According to DFT-PBEsol, α2-trititanium aluminide (remark: doubtful: it includes the strain energy of another functional's geometry) has a formation energy of -0.28 eV/atom. In the lab, Ti3Al (P63/mmc) shows a formation enthalpy of -101.2 kJ/mol (from fcc Al and alpha-Ti). According to DFT-PBEsol, A15 Nb3Au has a formation energy of -0.14 eV/atom.